Calculations on RhH(CO)3 + SiH4 → RhH2(SiH3)(CO)3 (gas phase, oxidative addition) with PBE0-D3(BJ)//ωB97X-D3(BJ) (remark: the same calculation in ωB97M-V missed its lab check on transition metals' reaction enthalpies) yield a reaction enthalpy at 298 K of -57.5 kJ/mol. Calculations on the gas-phase reaction SiCl3N(CH3)2 → SiCl3NCH3 + CH3 with RPBE//PBE0-D3(BJ) yield a reaction enthalpy at 298 K of 307.6 kJ/mol.